Simulation summary

We ran PBEsol ΔSCF on r2SCAN+rVV10 geometries on a Zn atom (in HOZn; bonded to O, and to 3 O of the surface) of the adsorbed product of the step O-ZnEt* + H2O → O-Zn(OH)* + C2H6 (earlier: ZnEt2 binds at O-H and loses Et as C2H6) on non-crystalline InGaZnO4 carrying 6.9 OH per nm² of surface (adsorbed at an areal density of 0.86/nm²) (remark: its lab check passed, but had no case like this; one small patch, and a learned potential made the glass; the surface is metastable, as it has a lower form; the product may have lower forms) and found that its Zn 2p3/2 binding energy shift relative to the substrate peak is 0.96 eV.